Compound  Space group  System  Functional  Remark  Result
BH2* → BH* + H* on Ir(111)  -  -  optB88-vdW//rev-vdW-DF2  not checked against measurements  surface reaction energy ΔE, each adsorbate in its own cell -0.52 eV
4H-SiC  P6_3mc  F–F defect pair (F(C)–F(i)), 4H polytype, charge +1, spin 1/2, on the quasi-cubic site of C, about C1 symmetry, nucleus: Si with 1 F at 1.76 Å and 3 C at 1.83 to 1.85 Å, 3.64 Å from the atom with the most spin  HSE06  probably depends on the cell's size  ∫(ρ↑ − ρ↓) dV over the atom's Voronoi cell 0.084 electrons; s contribution to the site's PAW-sphere spin magnetisation 0.003 electrons; site-projected net spin of p character (PAW sphere) 0.038 electrons; d-projected spin magnetization within the atom's PAW sphere 0.002 electrons
2H-WSe2  P63/mmc  C on W's site, with the pure elements as reservoirs  rev-vdW-DF2 with HSE06 band edges  not checked against measurements  formation energy with the Fermi level at midgap 6.75 eV; most stable charge state with the Fermi level at midgap -1 e
CNH* → CN* + H* on Mo(321)  -  -  optB88-vdW//rev-vdW-DF2  the same calculation in rev-vdW-DF2 missed its lab check  ETS − EIS, with the adsorbed reactant as initial state 1.10 eV
bare Pt(111)  -  one impact of a neutral 14.3 eV Xe atom, incident at 45° from the normal, on a line that passes 1.09 Å from Pt at the top and 1.00 Å from Pt at the top, slab at 0 K, depths below the host's highest atom, negative above it  r²SCAN molecular dynamics  one trajectory, not a mean  ΔE_pot at 1.3 fs -0.06 eV; ΔE_pot at 16.5 fs -0.10 eV; ΔE_pot at 30.6 fs -0.11 eV; ΔE_pot at 44.8 fs 0.01 eV; ΔE_pot at 59 fs 0.45 eV; ΔE_pot at 73.7 fs 2.47 eV
CH3CH2C(O)CHCHC* → CH3CHC(O)CHCHC* + H* on Rh(211)  -  -  optB88-vdW//rev-vdW-DF2  not checked against measurements  surface reaction energy ΔE, each adsorbate in its own cell -0.05 eV
perovskite SrTiO3 with 4 Sr replaced by Ca in a supercell of 8 formula units  -  one quasi-random cell, (110) film at 0% biaxial strain, space group Pm  LDA  not checked against measurements; the perovskite cell's tilts and polarity may come from its cation order; for one orientation of the dopants  elastic strain energy relative to the stress-free state 1.2 meV per formula unit
amorphous Ta2O5 surface bearing 4.7 OH groups per nm²  -  reaction HfCp2Cl2 → Hf(C5H5)2Cl* + Cl* (HfCp2Cl2 = dichlorobis(cyclopentadienyl)hafnium), A = 1.27 nm² per cell  r²SCAN+rVV10  not checked against measurements; one patch of a glass that a learned potential made; the slab has a lower form  ΔE, separated reactants → adsorbed products -1.37 eV